DFT results

compound	symmetry	system	functional	strain-induced change in total energy [meV per atom]	σ_uniaxial (tensile > 0) [GPa]
Cu₂ZnI₄	I4̄2m	+2% uniaxial strain parallel to [100]	PBEsol	0.796	0.433